DFT results

formula	case	theory	remark	Zn 1s binding energy shift without final-state effects, relative to the Zn average in the defect-free film [eV]	defect-induced initial-state shift in the Zn 1s binding energy of the same atom [eV]
amorphous InGaZnO₄ with a low mass density of 5.53 g cm⁻³	Zn atom (bonded to 4 O; 3.54 Å from the defect) at interstitial H (charge -1; as H on metal; nearest metals Zn at 1.7 Å, In at 1.9 Å, Zn at 3.0 Å, Ga at 3.3 Å and Ga at 3.5 Å)	r2SCAN	not checked against measurements; a learned potential made the glass; usually not the lowest form at this charge; without the cell's charged background, about 0.2 eV higher per unit of positive charge; with the core hole its sign may differ	0.17	-0.22